Computed values

At the PBE+D3(BJ) level, B substituting for C (site 1 of 2) in 4H-SiC [P63mc] (1 in 16) (remark: doubtful: it includes the strain energy of another functional's geometry) shows a substitution energy of 2.17 eV.